DFT results

H1 Li1 O3 Y2 [Immm, #71] / MACE-MPA-0 (machine-learned potential) / wavenumber of the lowest-lying optical phonon at the Brillouin zone centre (negative if imaginary): 103.7 cm-1
calcium hafnium oxide [R-3, #148] / WC (remark: doubtful: it includes the strain energy of another functional's geometry) / total-energy difference E − E_Imma: 3.59 meV atom⁻¹
Hg1 I3 Li1 [C2/m, #12] / DD-r²SCANH / computed direct band gap: 3.325 eV
B1 Ga3 N1 Sb3 [Cm, #8] / MACE-MPA-0 (machine-learned potential) (remark: doubtful: it relaxed to a cell whose proportions differ from the given one's by over 8%; without LO-TO splitting) / maximum zone-center phonon frequency (no LO-TO splitting): 734 cm-1